Rb4BaCaH8 (Pmna), (001) surface
functional: DFT (r2SCAN)
surface energy σ: 0.23 J m⁻²

monoclinic WAcLa2O6Cl3(001) surface (P2_1/m)
functional: r²SCAN+rVV10
surface energy σ: 0.72 J m⁻²

tetragonal NiY2Sb2(001) surface (I-42d), NSP calculation
functional: r²SCAN+rVV10
surface energy σ: 1.13 J m⁻²

monoclinic Hf14MgScC8N8(10-1) surface (Pm)
functional: DFT (r2SCAN)
surface energy σ: 1.74 J m⁻²

trigonal BiCsTe2(10-11) surface (P-3m1)
functional: r²SCAN+rVV10
surface energy σ: 0.33 J m⁻²

Ni2Ga2Ge (P63/mmc), (11-22) surface, no spin
functional: DFT (r2SCAN)
surface energy σ: 1.07 J m⁻²

rhombohedral Pa3TlO8(0001) surface (R-3m)
functional: r²SCAN+rVV10
remark: may be polar
surface energy σ: 1.23 J m⁻²

monoclinic In14Zn9Te6Se24(110) surface (C2)
functional: r²SCAN+rVV10
remark: perhaps lowered by a distortion
surface energy σ: 0.56 J m⁻²

tetragonal AgBa4Na3Te4F4(110) surface (P-42m)
functional: r²SCAN+rVV10
surface energy σ: 0.67 J m⁻²

TiO(SO4) (P4/n), (101) surface
functional: r²SCAN+U+rVV10
surface energy σ: 0.75 J m⁻²

hexagonal Zr5Si3C(21-30) surface (P6_3/mcm)
functional: DFT (r2SCAN)
surface energy σ: 2.05 J m⁻²

tetragonal SnCd6Se4S4(102) surface (P-42m)
functional: r²SCAN+rVV10
remark: may be polar
surface energy σ: 0.65 J m⁻²

orthorhombic AcLa2S4(131) surface (Cmcm)
functional: DFT (PBEsol)
surface energy σ: 0.68 J m⁻²

cubic Co20Ta3B6(110) surface (Fm-3m)
functional: DFT (r2SCAN)
surface energy σ: 2.92 J m⁻²

orthorhombic Fe5Mn7Ge6(231) surface (Amm2)
functional: DFT (r2SCAN)
surface energy σ: 1.35 J m⁻²

tetragonal AlZnMgCuS4(102) surface (I-4)
functional: DFT (r2SCAN)
surface energy σ: 0.67 J m⁻²

monoclinic CdCu2GeO4(22-3) surface (C2/c)
functional: DFT (r2SCAN)
surface energy σ: 0.82 J m⁻²

La2BeB7 (Pmc21), (010) surface
functional: DFT (r2SCAN)
surface energy σ: 1.90 J m⁻²

Rb3BiS3 (P213), (201) surface
functional: DFT (r2SCAN)
surface energy σ: 0.26 J m⁻²

tetragonal CaTe2O5(001) surface (P4_2/nbc)
functional: DFT (r2SCAN)
surface energy σ: 0.57 J m⁻²

tetragonal ThSiS4(112) surface (I4_1/a)
functional: DFT (PBEsol)
surface energy σ: 0.41 J m⁻²

tetragonal CuYOTe(101) surface (P4/nmm)
functional: DFT (r2SCAN)
surface energy σ: 0.70 J m⁻²

tetragonal LaSr3SbTe3(001) surface (P4/mmm)
functional: r²SCAN+rVV10
remark: may be polar
surface energy σ: 0.52 J m⁻²

TiWFe2Os2Al2 (I-42d), (111) surface, no spin
functional: DFT (r2SCAN)
surface energy σ: 3.45 J m⁻²